DFT results

strontium tin oxide (space group Imma), In_Sn defect, 1 in 6
functional: PBEsol
energy of substitution: 2.44 eV

ordered In₀.₅Ga₀.₅Se₀.₅Te₀.₅ (space group R3m), Sb_Te defect, 1 in 7
functional: MACE-MPA-0 (machine-learned potential)
remark: doubtful: it includes the strain energy of another functional's geometry
energy of substitution: 1.18 eV

Cu2O (space group Pn-3m), Mn substituting for Cu, 1 in 32
functional: PBEsol
energy of substitution: 0.11 eV

HgCu₂SiSe₄ (space group I4̄), Al_Si defect, 1 in 4
functional: LDA
energy of substitution: -1.08 eV

ordered SnS₀.₅Se₁.₅ (space group P2/m), P_S defect, 1 in 4
functional: optB88-vdW
remark: doubtful: it includes the strain energy of another functional's geometry
energy of substitution: 2.00 eV

NbSeTe (space group P6̄m2), Bi_Se defect (site 1 of 2), 1 in 12
functional: PBE
remark: doubtful: it includes the strain energy of another functional's geometry
energy of substitution: 1.95 eV

GeSi7 (space group R3), N substituting for Ge, 1 in 4
functional: PBEsol
energy of substitution: 0.13 eV

willemite-II trisilicon tetranitride, O_N defect, 1 in 16
functional: PBE
energy of substitution: 0.80 eV

MoW₂NbSe₈ (space group Pmm2), Te_Se defect (next to 2 Mo and 1 W), 1 in 16
functional: PBE
remark: doubtful: it includes the strain energy of another functional's geometry
energy of substitution: 0.73 eV

ordered Sr₀.₅Ca₀.₅TiO₃ (space group I4̄2m), Bi_Ca defect, 1 in 4
functional: r2SCAN
energy of substitution: 5.93 eV

TiTaC2 (space group R-3m), W substituting for Ti, 1 in 7
functional: PBEsol
energy of substitution: 1.98 eV

ordered Hf₀.₅Zr₀.₅O₂ (space group Pmmn), Ta_Zr defect, 1 in 8
functional: r²SCAN+rVV10
remark: doubtful: it includes the strain energy of another functional's geometry
energy of substitution: 3.51 eV

SnCdSeTe (space group R3m), Sb substituting for Sn, 1 in 7
functional: rVV10
remark: doubtful
energy of substitution: 0.57 eV

Al₂SrSi₂ (space group P3̄m1), Sn_Al defect, 1 in 12
functional: r2SCAN
energy of substitution: 0.88 eV

Pb₂Mo (space group P3₁12), Sn_Pb defect, 1 in 18
functional: PBEsol
energy of substitution: -0.77 eV

BiPd (space group P6₃/mmc), Pb_Bi defect, 1 in 16
functional: PET-OMAD-S (machine-learned potential)
energy of substitution: 0.16 eV